According to LDA, zinc-blende GaSb (space group F-43m) (-2.4% biaxial strain in the (001) plane) has a total energy per atom referenced to zero strain of 9.539 meV per atom and an average of the two in-plane principal stresses (tension taken as positive) of -2.354 GPa.
At the MACE-MPA-0 (machine-learned potential) level, Sn2LaKO6 (space group I-42m) (-2% (001) biaxial strain) shows a total energy per atom referenced to zero strain of 8.750 meV per atom and an average of the two in-plane principal stresses (tension taken as positive) of -5.336 GPa.
At the r2SCAN level, W6CoPtNi4 (space group Amm2) (-4.5% biaxial strain in the (100) plane) shows a theoretical bandgap of 0.00 eV.
According to SCAN, ordered CsSbTe0.5Se1.5 (space group P1) has a theoretical minimum vertical band gap of 1.689 eV.
According to PET-OMAD-S (machine-learned potential), Hg2SnSiAs4 (space group Aem2) has a polycrystalline shear modulus in the Voigt-Reuss-Hill approximation of 21.97 GPa, an E_Hill of 58.28 GPa, a maximum zone-centre vibrational frequency of the computational cell of 387.3 cm⁻¹, a relative energy vs. I-4 ordering of 38.71 meV per atom, a Hill-averaged Poisson ratio of 0.327 and a longitudinal acoustic velocity (polycrystalline average) of 3.559 km/s.
At the GFN1-xTB (tight binding) level, zincblende Si0.5Ge0.5 (uniaxially strained by +1% along [001]) shows a CBM effective mass of 0.31 m₀.
At the r²SCAN+SOC level, NiCoZr2Si2 (space group C2/m) (uniaxially strained by +1.5% along [100]) shows a DOS within ~0.2 eV of E_F of 0.553 states/eV per atom.
According to PBEsol, ordered Mg0.5Cd0.25Zn0.25Te (space group Cm) (uniaxially strained by -1.5% along [001]) has a hole conductivity effective mass (directional harmonic mean) of 0.363 m₀.